Task: estimate the rVV10 result for Ni2CuTeS5 (#8) (remark: doubtful: the cell and its end members may not have kept one structure).
Answer: energy of mixing from Ni2CuTe6 and Ni2CuS6 in the C2/m structure 42.19 meV/atom

Task: estimate the mBEEF result for Au substituting for Pt in Nb2Mn3Pt (R-3m) (1 in 4).
Answer: density of states within about 0.4 eV of the Fermi level 0.920 states/eV per atom

Q: What does rVV10 give for a neutral Mo vacancy (site 3 of 3) in TaMo3S7Te (P3m1) (36-atom cell, from the pure elements)?
A: The formation energy is 5.86 eV.

Task: estimate the PBEsol result for the (100) surface of CuNiO2 (C2/m) (7.2 Å film).
Answer: net magnetic moment 0.26 μB/atom

Q: What does HSE06 give for a C dopant on a N site (next to 2 Ti and 4 Zr) in HfZr4TiN6 (#6) (on 1 of 12 sublattice sites)?
A: The density of states within about 0.4 eV of the Fermi level is 0.277 states/eV per atom.

Q: What does r²SCAN+D3(BJ) give for a neutral N interstitial defect in Nb2SSe3 (#187) (36-atom host supercell)?
A: The density of states within about 0.4 eV of the Fermi level is 0.581 states/eV per atom.

Q: What does PBEsol give for a Ni dopant on a Fe site in Cr6MnFe (#123) (on 1 of 4 sublattice sites) (remark: doubtful)?
A: The substitution energy is 0.37 eV.

Q: What does optB88-vdW give for Fe substituting for Ir (site 1 of 3) in Ir5Al (Cmmm) (1 in 30)?
A: The density of states within about 0.4 eV of the Fermi level is 0.914 states/eV per atom, the spin polarisation near the Fermi level is -1.17 %, the net spin moment of the cell is 2.476 μB and the largest spin moment on one atom is 2.533 μB.

Q: What does r2SCAN give for an Au dopant on a Pd site (site 2 of 7) in Pt3Pd13 (#38) (on 1 of 26 sublattice sites)?
A: The substitution energy is -0.06 eV.

Q: What does r2SCAN give for a LaRu2Ge2(100) slab (#139) (d_slab = 6.4 Å)?
A: The surface energy is 1.90 J/m2.

Q: What does r²SCAN+D3(BJ) give for the (100) surface of Ga3Al2P5 (C2) (12.9 Å film)?
A: The electron affinity is 3.52 eV.

Q: What does PET-OMAD-S (machine-learned potential) give for Hf3Zr2N4 (#12)?
A: The shear modulus (Hill average) is 112.4 GPa, the Young's modulus (Hill average) is 286.5 GPa and the Poisson's ratio (Hill average) is 0.274.

Q: What does r2SCAN give for NiCuAl2 (#123)?
A: The lattice constant a is 2.903 Å, the lattice constant c is 5.822 Å, the density is 5.965 g/cm³, the mean distance to the nearest neighbour is 2.498 Å and the shortest distance between two atoms is 2.479 Å.

Q: What does LDA give for a MoVC2(10-10) slab (#164) (d_slab = 7.4 Å)?
A: The density of states within about 0.2 eV of the Fermi level is 0.656 states/eV per atom.

Task: estimate the SevenNet-l3i5 (machine-learned potential) result for a Na2Li2SrP2(11-20) slab (#166) (d_slab = 11.1 Å).
Answer: surface energy 0.57 J/m2

Task: estimate the PBEsol result for gamma-CuTi-type TiAg.
Answer: density of states within about 0.4 eV of the Fermi level 0.571 states/eV per atom